Crystal, Space group, System, Functional, Remark, Result
H2 dissociation (H2* → 2 H*) on Mo(321) with 3.6 preadsorbed N(CH3)2 per nm², -, slab area 1.11 × 10⁻¹⁴ cm² per cell, optB88-vdW//rev-vdW-DF2, not checked against measurements; an adsorbed state may be short-lived; it may split as it lands, "energy change of the surface reaction, each species adsorbed on its own -1.34 eV"
amorphous In-Ga-Zn-O (In:Ga:Zn = 3:2:1), -, "H atom (of a hydroxyl; nearest O at 1.001 and 1.53 Å; its O has In at 2.14 Å (which has 5 O), In at 2.20 Å (6 O)) at interstitial H (charge -1; as a hydroxyl; nearest metals Ga at 2.3 Å, In at 2.3 Å, In at 2.6 Å, In at 2.9 Å and Ga at 2.9 Å)", HSE06 on r²SCAN geometries, "such values missed their lab check, which had only other elements; a learned potential made the glass; it may ionize in a larger cell; metals trap two of the electrons, and in HSE06 such forms are almost never as stable as charge +1", ²H quadrupole coupling C_Q (eQV_zz/h) 0.184 MHz; quadrupole asymmetry parameter η 0.19
B(C2H4NO2)(OH)2(aq) + H2O = B(C2H4NO2)(OH)3⁻ + H⁺, -, "ligand, in any protonation state: glycinate", LC-ωPBE-D3(BJ)/SMD//B3LYP-D4 with no outer waters and a literature proton hydration energy, the same calculation in ωB97M-V/SMD missed its lab check; the method's mean absolute error on like measurements is 4.1 log units, negative base-10 logarithm of the acid dissociation constant at 25 °C 14.2
"P-doped silica glass (PSG, atomic P/Si = 1/8, Si32P4O74 supercell)", -, "reaction P=O + H2 → P(H)-OH of one molecule with one P=O bond, at one representative 1.45 Å bond, attacked P with P–O bond lengths of 1.45, 1.57, 1.57 and 1.58 Å, double-bonded O bound to 1 P", rev-vdW-DF2 on r²SCAN+rVV10 geometries, the same calculation in r2SCAN+rVV10 missed its lab check on reaction energies; the glass is a bond-switching model, reaction energy relative to the gas-phase molecule and the pristine glass (negative = exothermic) 0.76 eV
"bare 2×2-reconstructed Si(111) containing adatoms and rest atoms, following bromine adsorption to 11.7 × 10¹⁴ cm⁻²", -, "removal of one surface atom as SiBr2(g), periodic surface cell, 1.53 nm² in area", RPBE//r²SCAN+rVV10, "not checked against measurements; a rebuilt layer, which a real surface needn't reach; an upper bound; this coverage is unstable against its neighbours, or a lower structure was missed", "removal energy of the most easily removed site found, with surface species providing any ligands 0.04 eV"
RhSi, Pnma, lithium at an interstitial site (Li_i), DFT-r2SCAN, not checked against measurements, solution energy of Li relative to bulk Li 0.95 eV
pristine (001) facet of monoclinic-phase ZrO2, -, "ordered monolayer of the sulfonic acid C18H38O3S (R-SO3H → RSO3* + H*, R = octadecyl, H* on a surface anion), coverage 3.73 molecules nm⁻², 1 per surface cell", rev-vdW-DF2, this kind of calculation missed its lab check; such changes were mostly too negative; the surface may rebuild to a lower form, "work function shift ΔΦ on coating (vacuum-level step, excluding band bending) -0.93 eV"
reactant complex of the gas-phase protolysis CuI + CH3CH(CH3)OH → Cu(CH3CH(CH3)O) + HI, -, S = 0, PW6B95-D3(BJ)//ωB97X-D3(BJ), not checked against measurements, "enthalpy minus the summed enthalpies of the isolated reactants, all at 298 K -113.3 kJ mol⁻¹"
H diffusion along the coincidence interface of Rh(111) with two sheets of graphene, -, "surface cell ratio 13:16, relative rotation 13.9°, residual graphene strain -1.6% / -1.6%", RPBE+D4, the same calculation in r2SCAN missed its lab check; an idealized interface; its electronic state is unsure; its dispersion energy is unsure, "relative energy of substitutional H, referenced to the most stable H state there 1.64 eV; energy of H in the interstitial position above its ground-state configuration there 0.00 eV"
one F atom on free-standing pristine hexagonal bilayer SiO2, -, -, rev-vdW-DF2 on r²SCAN+rVV10 geometries, barely checked against measurements, "binding energy at the most stable site (relative to the free atom, positive if bound) 1.18 eV; deepest-site energy with respect to half a F2 molecule 0.00 eV"
wurtzite AlN, P63mc, "Ca on Al's site next to Hf on Al's site, charge +1, spin 1/2, about C1 symmetry, nucleus: N with 4 Al at 1.85 to 1.90 Å, 2.78 Å from the atom with the most spin", PBEsol on HSE06 geometries, -, a_iso(¹⁴N) 1.72 MHz; ¹⁴N anisotropic hyperfine constant b (A∥ = a + 2b) 3.25 MHz; ¹⁴N quadrupole coupling constant e²qQ/h 0.10 MHz; spin density integrated over the atom's Voronoi cell 0.061 electrons
amorphous indium zinc oxide with an atomic In:Zn ratio of 1:1, -, "H atom (neighbours Zn at 1.60 Å (which has 3 O), In at 2.02 Å (4 O), Zn at 2.09 Å (4 O); nearest O at 2.44 and 2.44 Å) at an O vacancy with one H 2.3 Å away (charge -1; as H on metal; the missing O was bonded to 1 In and 3 Zn; the metals nearest to the vacant site are In at 1.5 Å, Zn at 1.7 Å, Zn at 1.9 Å, Zn at 2.4 Å and Zn at 3.4 Å)", LAK on r²SCAN geometries, "such values missed their lab check, which had only other elements; a learned potential made the glass; it may ionize in a larger cell; metals trap two of the electrons, and in HSE06 such forms are almost never as stable as charge +1", ²H quadrupole coupling C_Q (eQV_zz/h) 0.073 MHz; quadrupole asymmetry parameter η 0.22
hydroxyl-covered (0001) facet of hexagonal-phase La2O3 (10.0 OH/nm²), -, "band of the Hf-O stretch of O bonded to Hf and three La (mixed with the skeletal bend at La bonded to eight O; one mode per cell) at the reacting site after the step O-HfCl3* + H2O → O-HfCl2(OH)* + HCl (earlier: HfCl4 binds at O-H and loses Cl as HCl), computational cell 1.2 nm² in area", DFT-PBEsol, not checked against measurements; one of several forms of this termination; the product may have lower forms, surface-normal component of the infrared intensity per cell 4.1 km/mol
reaction AlH3(N(CH3)3)* → AlH3* + N(CH3)3* on Al-terminated Al3Ti(110) precovered with 10.0 Cl per nm², -, slab area 1.4 × 10⁻¹⁴ cm² per cell, harmonic transition-state theory on RPBE//rev-vdW-DF2, "the surface itself rearranges; an adsorbed state may be short-lived; it may split as it lands; the layer has a lower arrangement that the search missed; the barrier may be too high, as the path starts above the reactants' lowest state; the saddle has no imaginary mode on a rigid slab; the layer rearranges into a higher form than its reference, and a lower one may exist; may include a further rebuilding of the surface; may be too fast, as any rise to the separated fragments isn't counted; the reactant is unbound in this method, so this means little", log₁₀ of the forward rate constant kf (s⁻¹) at 200 °C -5.5; log₁₀ of the forward rate constant kf (s⁻¹) at 300 °C -2.1; log₁₀ of the forward rate constant kf (s⁻¹) at 400 °C 0.2
TS3 of OH⁻ attack on the Si-Si bond of the silicon cluster model Si(OH)3-SiF3 in aqueous solution, -, "3 further explicit waters, etchant at 1 mol/L, associative path; at this point: 2 H transfers", ωB97M-V/SMD//B3LYP-D4, -, IAO-derived charge of the silicon center 1.89 e; leaving-silicon IAO charge 1.04 e
"silanol-terminated SiO2 (α-cristobalite, (101) face) with 4.9 single ≡Si–OH sites per nm²", -, "O atom (in CH5O3Si; bonded to H and O; accepting an H bond from O, donating an H bond to O) of the adsorbed product of the step O-SiH2Me* + O3 → O-SiHMe(OOOH)* (earlier: SiH3Me binds at O-H and loses H as H2), adsorption density 0.61 nm⁻²", HSE06 ΔSCF on r²SCAN+rVV10 geometries, "not checked against measurements; the product may have lower forms; less sure, as electrons probably drifted into a level that the hole pulls down", O 1s BE shift (reference: O attached to O in O3 vapor) -2.21 eV
SnO2 with an amorphous structure, -, "one H2 molecule, at one cell's bottleneck, in a ring of 4 Sn and 4 O atoms, centred 1.57 Å from the nearest atom of the undisturbed glass, closest contact H to O 1.82 Å, at the transition state", r²SCAN+rVV10, "a learned potential made the glass; bonds of the glass change; for the intact gas, which may also react with the glass", total Bader charge of the molecule 0.00 e; bond distance within the molecule 0.742 Å; max. glass-atom displacement 1.03 Å; E_strain (glass) 0.58 eV; host distortion energy retained after the gas is removed 0.04 eV
amorphous In-Ga-Zn-O (In:Ga:Zn = 1:1:2), -, "Ga atom (bonded to 4 O; 3.21 Å from the defect) at an O vacancy (charge +2; the missing O was bonded to 2 In and 1 Ga; nearest metals In at 2.3 Å, In at 2.3 Å, Ga at 3.2 Å, Ga at 3.3 Å and Ga at 3.3 Å)", DFT-r2SCAN, such values missed their lab check; a learned potential made the glass; includes a lasting rearrangement of the glass, C_Q(⁷¹Ga) -17.3 MHz; quadrupole asymmetry parameter η 0.21
4H-SiC, -, "vacancy–oxygen complex (V_Si–O_i), Si(h) site, total magnetization 0 μ_B (q = 0) and 1 μ_B (q = -1)", DFT-r2SCAN, "the same atoms are lower as another defect; the spin is unsure; may be a broken-symmetry spin state; from an extrapolated curve; such barriers missed their lab check, and real ones can be far lower", "Eb,p (classical, CC diagram, q = -1 before capture) 0.85 eV"
Pca2_1 HfO2 (010) slab in vacuum (6 cation layers), -, "polar axis [001], NH occupying surface O sites at a coverage of 1 per 26 Å² on each face", r²SCAN+rVV10, not checked against measurements; the bare film is only metastable; sensitive to the arrangement of H, IP − IP_bare (each from the bulk valence band edge and averaged over both faces) -0.84 eV
an O vacancy near the interface of amorphous La2O3 on amorphous SiO2, -, "0.1 Å into the amorphous SiO2 from interface 2, at a site bonded to 2 La + 1 Si, Fermi level at the VBM of amorphous La2O3, against O2 molecules", DFT-HSE06, one site in one model; a nearby site is lower; a lower state of another sort isn't counted; includes a wider rearrangement of the stack; not converged with the cell's size; not checked against measurements, defect formation energy in charge state +2 -1.13 eV
amorphous AlN with one added Ru atom, -, "charge state q = +1, lowest-energy site per supercell, averaged over supercells", DFT-r2SCAN, a learned potential made the glass, net atomic charge of Ru from Bader analysis -0.02 e
cubic Y2O3, Ia-3, "Mn on Y's site, on the Y site with 6 O neighbours at a mean 2.28 Å, net spin 3 μB at charge +1 and 4 μB at charge 0", HISS + one-dimensional multiphonon theory with HSE06 coupling, "the host also self-traps holes; such values missed their lab check badly, and real capture can be far faster", "hole trapping cross-section at 300 K, direct multiphonon mechanism, trap charge 0 before capture 8e-17 cm²"
amorphous gallium zinc oxide with an atomic Ga:Zn ratio of 1:1, -, "Ga atom (bonded to 4 O at 1.82 to 1.89 Å) (the higher in coupling of 2 such), no defects, quench #7", HSE06 on r²SCAN geometries, such values missed their lab check; a learned potential made the glass, C_Q(⁷¹Ga) -13.4 MHz
amorphous indium gallium oxide with an atomic In:Ga ratio of 1:2, -, "O atom (bonded to 3 In and 1 Ga; 2.88 Å from the defect) at an O vacancy (charge +2; the missing O was bonded to 2 Ga; nearest metals Ga at 2.2 Å, Ga at 2.7 Å, Ga at 2.9 Å, In at 3.4 Å and In at 3.5 Å)", HSE06 on r²SCAN geometries, such values missed their lab check; a learned potential made the glass, nuclear quadrupole coupling constant C_Q of ¹⁷O 2.68 MHz
the aqueous cleavage of the Si-Si bond of SiH(OSiH3)2-SiH3 (a cluster model of silicon's native oxide) by HF2⁻ with NH4⁺, -, "3 further explicit waters, etchant at 1 mol/L, its parts already together, associative path", ωB97M-V/C-PCM//B3LYP-D4, "this method missed its lab check; the change with temperature is unreliable; B3LYP-D4 and ωB97M-V disagree, so the saddle may be misplaced", "log₁₀(k_TST/s⁻¹) per bond (80 °C, [preassociated etchant] = 1 M) -0.7"
bare (10-10)-oriented ruthenium surface, -, "ordered monolayer of the amine C12H27N (R-NH2 → RNH2*, R = dodecyl), coverage 3.49 molecules nm⁻², 2 per surface cell", BEEF-vdW on rev-vdW-DF2 geometries, not checked against measurements, reaction energy per molecule relative to the uncoated surface and gas-phase molecules (negative = favorable) -1.62 eV; work function of the unfunctionalized surface 4.96 eV
amorphous In-Ga-Zn-O (In:Ga:Zn = 3:1:1), -, "O atom (of a hydroxyl; neighbours Ga at 1.93 Å (which has 5 O), Ga at 2.11 Å (6 O), In at 2.62 Å (6 O); H at 0.982 Å; 0.98 Å from the defect) at interstitial H (charge +1; as a hydroxyl; nearest metals Ga at 2.4 Å, In at 2.6 Å, Ga at 2.6 Å, In at 2.9 Å and In at 2.9 Å)", LAK on r²SCAN geometries, such values missed their lab check; a learned potential made the glass, nuclear quadrupole coupling constant C_Q of ¹⁷O -4.81 MHz; quadrupole asymmetry parameter η 0.80
zinc-blende GaP, F-43m, "N on P's site next to S on P's site, charge +1, Cs symmetry, local vibrational mode: the 2nd highest of 3", DFT-r2SCAN, -, "harmonic wavenumber 477 cm^-1; harmonic vibrational frequency (64-site supercell, single k-point) 485 cm^-1; harmonic LVM frequency (defect nitrogen as ¹⁵N instead of ¹⁴N) 463 cm^-1"
amorphous indium zinc oxide with an atomic In:Zn ratio of 5:1, -, "In atom (bonded to 5 O; to 6 O without the defect; 2.68 Å from the defect) at an O vacancy (charge +2; the missing O was bonded to 4 In; nearest metals In at 2.4 Å, In at 2.4 Å, In at 2.6 Å, In at 2.7 Å and In at 3.6 Å)", DFT-r2SCAN, "not checked against measurements; a learned potential made the glass; without the cell's charged background, about 0.2 eV higher per unit of positive charge; with the core hole its sign may differ", initial-state chemical shift of the In 1s binding energy from its mean in the defect-free film 0.41 eV; change in the atom's initial-state In 1s binding energy on introducing the defect -0.07 eV
Ta on Hf's site near the interface of amorphous HfO2 on amorphous SiO2, -, "0.1 Å into the amorphous HfO2 from interface 2, at a site bonded to 7 O, Fermi level at the VBM of amorphous HfO2, against bcc Ta and hcp Hf", HISS, one site in one model; includes a wider rearrangement of the stack; not converged with the cell's size; a hybrid's energy for a metal is a doubtful reference; not checked against measurements, defect formation energy in charge state -2 13.36 eV; defect formation energy in charge state -3 18.58 eV; defect formation energy in charge state -4 25.05 eV
B1 MgO, -, "tin atom occupying a magnesium lattice site (Sn_Mg), total spin moment of 0 μB in the +2 charge state and 1 μB in the +1 charge state", HISS, one charge is never the lowest (negative U); such values missed their lab check, luminescence band width at 0 K for capture of a hole by the defect with charge +1 0.89 eV